Simulation summary

At the DFT (PBE) level, substitutional Cl on the O site (1-fold site) in CoSO₄ (cobalt sulphate) (Cmcm) (1 of 24 replaced) shows a net spin moment of the cell of 17 μB and a largest spin moment on one atom of 2.461 μB. At the DFT (PBE) level, substitutional Al on the Mn site in cubic potassium trifluoromanganate (1 of 8 replaced) (remark: doubtful: the moment doesn't fit the electron count, so bands are partly filled on this k-mesh) shows a net spin moment of the cell of 4.522 μB and a largest spin moment on one atom of 4.474 μB. At the optB88-vdW level, substitutional Ti on the Ga site (site 1 of 4) in InGa₄AlP₆ (P3m1) (1 of 12 replaced) shows a net spin moment of the cell of 1 μB and a largest spin moment on one atom of 0.808 μB. According to DFT (LDA), neutral interstitial O in monoclinic caesium dihydrogen phosphate (P2₁/m) (cell size N_atoms = 32) has a net spin moment of the cell of 2 μB. According to DFT (r2SCAN), a neutral O vacancy defect (2-fold site) in MgV₂O₆ (magnesium metavanadate) (C2/m) (cell size N_atoms = 27) has a net spin moment of the cell of 2 μB and a largest spin moment on one atom of 1.610 μB. According to DFT (PBEsol), a neutral Hf vacancy in HfGeO4 (Cmmm) (24-atom cell) (remark: doubtful: the moment doesn't fit the electron count, so bands are partly filled on this k-mesh) has a net spin moment of the cell of 3.547 μB and a largest spin moment on one atom of 0.473 μB. According to DFT (r2SCAN), substitutional Pb on the Al site (6-fold site) in Al₄SnO₈ (C2/m) (dopant: Pb, 12.5%) (remark: doubtful) has a net spin moment of the cell of 0.500 μB and a largest spin moment on one atom of 0.074 μB. According to DFT (PBE), substitutional Zn on the Fe site in calcite-type iron(III) borate (R3̄c) (1 of 8 replaced) has a net spin moment of the cell of 4 μB and a largest spin moment on one atom of 3.733 μB.